AgCuZrSe3 (Cmcm) / DFT-r2SCAN / average atomic basin volume of silver from Bader analysis: 19.7 Å³ / average atomic basin volume of copper from Bader analysis: 12.9 Å³ / average atomic basin volume of zirconium from Bader analysis: 13.4 Å³ / average atomic basin volume of selenium from Bader analysis: 26.5 Å³
C5H12BaCl2O11P2 (C2/m) / r²SCAN+rVV10 / average atomic basin volume of barium from Bader analysis: 23.5 Å³ / average atomic basin volume of hydrogen from Bader analysis: 4.2 Å³ / average atomic basin volume of carbon from Bader analysis: 8.5 Å³ / average atomic basin volume of phosphorus from Bader analysis: 3.5 Å³ / average atomic basin volume of oxygen from Bader analysis: 16.8 Å³ / average atomic basin volume of chlorine from Bader analysis: 28.2 Å³
MgIn2 (P2/m) / DFT-r2SCAN / average atomic basin volume of magnesium from Bader analysis: 8.5 Å³ / average atomic basin volume of indium from Bader analysis: 31.4 Å³
Ni3Pt2 (P-1) / DFT-r2SCAN / average atomic basin volume of nickel from Bader analysis: 10.4 Å³ / average atomic basin volume of platinum from Bader analysis: 16.2 Å³
SrAg6In4 (P-6) / DFT-r2SCAN / average atomic basin volume of strontium from Bader analysis: 21.3 Å³ / average atomic basin volume of silver from Bader analysis: 21.7 Å³ / average atomic basin volume of indium from Bader analysis: 23.1 Å³
Mg2Ir2In (Immm) / DFT-r2SCAN / average atomic basin volume of magnesium from Bader analysis: 5.9 Å³ / average atomic basin volume of iridium from Bader analysis: 29.5 Å³ / average atomic basin volume of indium from Bader analysis: 19.4 Å³
PbSnTe2 (P4/mmm) / r²SCAN+rVV10 / average atomic basin volume of lead from Bader analysis: 27.0 Å³ / average atomic basin volume of tin from Bader analysis: 26.7 Å³ / average atomic basin volume of tellurium from Bader analysis: 39.2 Å³
BaPd5P3 (Cmcm) / DFT-r2SCAN / average atomic basin volume of barium from Bader analysis: 24.7 Å³ / average atomic basin volume of palladium from Bader analysis: 16.7 Å³ / average atomic basin volume of phosphorus from Bader analysis: 16.4 Å³